First-principles data

compound; case; theory; remark; work-function modification Δϕ due to the coating [eV]
(111) face of bare aluminum; ordered monolayer of the phosphonic acid C7H9O3P (R-PO(OH)2 → RPO3H* + ½ H2, R = benzyl), coverage 4.15 molecules nm⁻², 2 per surface cell; optB88-vdW on rev-vdW-DF2 geometries; "this kind of calculation missed its lab check; such changes were mostly too negative; noisy by about 0.05 eV; a thicker slab binds a little more weakly"; -1.58